Calculated properties

1. Ru-decorated Σ13 [001](510) symmetrical tilt boundary in fcc copper, substituting for Cu, 3.07 solute atoms per nm²: r²SCAN + Landauer transport (remark: this method missed its lab check on pure metals' clean boundaries; what a magnetic solute adds depends strongly on the functional; the functionals differ on the solute's moment; may not be converged) RA_↑ 0.434 fΩ m², spin-resolved specific resistance (spin down) 0.983 fΩ m²
2. Σ7(321)[-111] symmetric tilt GB of CsCl-type RuAl with Mn replacing Al, 1.0 solute atoms per nm²: PBEsol + Landauer transport (remark: the same calculation in r2SCAN missed its lab check on pure metals' clean boundaries; the solute hardly binds there; the solute's site lies off the boundary plane; what a magnetic solute adds depends strongly on the functional; may not be converged) RA_↑ 2.51 fΩ m², spin-resolved specific resistance (spin down) 2.43 fΩ m²